First-principles data

InNiO3 in R3c, #161, (11-20)-oriented surface, 5.2 Å thin film by HISS => ionization potential 8.09 eV
HfPtS4 in C2/m, #12, atomically thin sheet, 2-layer by r2SCAN+D3(BJ) => ionization potential 6.33 eV
BaVS3, (110) film, about 11 Å thick, with Te for the outermost S by HSE06 (remark: doubtful) => ionization potential 4.70 eV
TlHfS2Cl in P21/m, (001) surface, 8.4 Å film by HSE06 => ionization potential 6.76 eV
USeO5 in P2_1/m, #11, atomically thin sheet, 1-layer-thick film by HISS => ionization potential 8.97 eV
ordered Hf0.5Zr0.5S2 in C2/c, #15, atomically thin sheet, 1-layer-thick film by HISS+SOC => ionization potential 7.41 eV
Ga3N2P in P3m1, #156, (11-20)-oriented surface, 10.2 Å thin film by HSE12 => ionization potential 5.18 eV
ZnPS3, neutral S vacancy (site 2 of 3) in a sheet, 30-atom cell by LDA (remark: doubtful) => ionization potential 6.39 eV
HfSn4S9Se in Cm, #8, atomically thin sheet, 1-layer-thick film by r2SCAN+D3(BJ)-ATM => ionization potential 6.51 eV
Sn2BiSbSe5 in Cm, #8, (010)-oriented surface, 11.7 Å thin film by r2SCAN => ionization potential 4.73 eV
Ag2TeI4 in I4/m, #87, (101)-oriented surface, 11.0 Å thin film by r2SCAN => ionization potential 5.76 eV
In5N2P3 in Cm, #8, (010)-oriented surface, 5.8 Å thin film by HSE06 => ionization potential 5.66 eV
Cd2Zn3S2Se3 in Imm2, (100) surface, 4.0 Å film by r2SCAN => ionization potential 5.87 eV
SrCaSb in I4/mmm, (100) surface, 4.8 Å film by r2SCAN+D3(BJ)+SOC => ionization potential 2.56 eV
CaMoO4 in I4_1/amd, #141, (110)-oriented surface, 5.2 Å thin film by r2SCAN+rVV10 => ionization potential 7.93 eV
KO3I in P2_1/m, #11, (010)-oriented surface, 9.6 Å thin film by PBEsol => ionization potential 6.49 eV
MgRuO4 in P2_1/c, #14, (001)-oriented surface, 5.0 Å thin film by HSE06 (remark: doubtful: this k-mesh is coarse for a metal) => ionization potential 6.52 eV
BeCdZnTe3 in P3m1, (11-20) surface, 6.4 Å film by mBEEF => ionization potential 5.75 eV
GaAlSe3, sheet by PBEsol => ionization potential 6.16 eV
Si in P21/m, (010) surface, 9.6 Å film, hydrogen-capped by LDA => ionization potential 5.08 eV
P, sheet by EV93 => ionization potential 4.80 eV
BaZn2Sb2 in P-3m1, #164, (10-11)-oriented surface, 10.5 Å thin film by PBEsol => ionization potential 3.71 eV
Ag2HgSnS3Te in Cm, (010) surface, 4.1 Å film by HISS => ionization potential 6.69 eV
Sc2MoO6 in P4_2/mnm, #136, (001)-oriented surface, 18.5 Å thin film by SCAN+rVV10 => ionization potential 4.63 eV